Computed values

r²SCAN run on O_N at an interfacial N dangling bond with Si2Ga back-bonds in Si3N4 on the polar faces of Al0.25Ga0.75N, 1.4 Å into the a-Si3N4 layer from interface 1 with the (0001) metal face of Al0.25Ga0.75N (remark: one site in one model; the defect moves or rebonds away from this site; not checked against measurements) finished: passivation reaction energy (negative if exothermic) exchanging atoms with O2 molecules and N2 molecules (Fermi level at mid-gap of Al0.25Ga0.75N) = -2.96 eV